compound & method & remark & calculated band gap of the bottom layer [eV] & calculated band gap of the top layer [eV] \\
\hline
PtSeTe on HfSeS & HSE06 with r²SCAN's spin-orbit shift & unreliable, as it has next to no gap & 1.411 & 1.131 \\
1L-MoSeS/1L-WSeTe & HSE06 with r²SCAN's spin-orbit shift & - & 1.493 & 1.938 \\
1L-MoSeTe/1L-WTe2 & HSE06 with r²SCAN's spin-orbit shift & - & 1.139 & 1.592 \\
1L-In2Se3-tet/1L-PtSSe & HSE06 with r²SCAN's spin-orbit shift & - & 2.111 & 1.504 \\
BiOI on SnSe2 & HSE06 with r²SCAN's spin-orbit shift & - & 1.452 & 2.015 \\
1L-HfSSe/1L-PdSe2 & HSE06 with r²SCAN's spin-orbit shift & - & 2.252 & 1.411 \\
1L-Sb2Te3/1L-MoSi2N4 & HSE06 with r²SCAN's spin-orbit shift & - & 2.396 & 0.718 \\
MoSTe on InSe & HSE06 with r²SCAN's spin-orbit shift & - & 2.388 & 1.490 \\